Computed values

Within PBE0-D3(BJ), the gas-phase reaction TeH(hmds) → TeH + hmds (hmds: bis(trimethylsilyl)amido) is found to have a Te-N distance to the leaving ligand in the reactant of 2.028 Å, a total Wiberg-Mayer bond order to the leaving ligand of 0.91, a relaxed force constant of the bond that breaks of 277 N/m, a Bader charge on the leaving ligand in the reactant of -0.44 e and an electronic dissociation energy to unrelaxed fragments of 265 kJ/mol.
the gas-phase reaction TeCl(NiPr2) → TeCl + NiPr2 was studied in PBE0-D3(BJ), where its Te-N distance to the leaving ligand in the reactant equals 1.955 Å, its total Wiberg-Mayer bond order to the leaving ligand equals 1.05, its relaxed force constant of the bond that breaks equals 351 N/m, its Bader charge on the leaving ligand in the reactant equals -0.36 e and its electronic dissociation energy to unrelaxed fragments equals 249 kJ/mol.
the gas-phase reaction TeH(NMe2) → TeH + NMe2 was studied in PBE0-D3(BJ), where its Te-N distance to the leaving ligand in the reactant equals 2.016 Å, its total Wiberg-Mayer bond order to the leaving ligand equals 0.92, its relaxed force constant of the bond that breaks equals 251 N/m, its Bader charge on the leaving ligand in the reactant equals -0.41 e and its electronic dissociation energy to unrelaxed fragments equals 197 kJ/mol.
Within PBE0-D3(BJ), the gas-phase reaction TeCl(NCO) → TeCl + NCO is found to have a Te-N distance to the leaving ligand in the reactant of 1.999 Å, a total Wiberg-Mayer bond order to the leaving ligand of 0.81, a relaxed force constant of the bond that breaks of 217 N/m, a Bader charge on the leaving ligand in the reactant of -0.55 e and an electronic dissociation energy to unrelaxed fragments of 276 kJ/mol.
the gas-phase reaction Te(NMe2)2 → Te(NMe2) + NMe2 was studied in PBE0-D3(BJ), where its Te-N distance to the leaving ligand in the reactant equals 2.005 Å, its total Wiberg-Mayer bond order to the leaving ligand equals 0.88, its relaxed force constant of the bond that breaks equals 250 N/m, its Bader charge on the leaving ligand in the reactant equals -0.46 e and its electronic dissociation energy to unrelaxed fragments equals 186 kJ/mol.
the gas-phase reaction TeCl(NMe2) → TeCl + NMe2 was studied in PBE0-D3(BJ), where its Te-N distance to the leaving ligand in the reactant equals 1.965 Å, its total Wiberg-Mayer bond order to the leaving ligand equals 1.02, its relaxed force constant of the bond that breaks equals 306 N/m, its Bader charge on the leaving ligand in the reactant equals -0.37 e and its electronic dissociation energy to unrelaxed fragments equals 229 kJ/mol.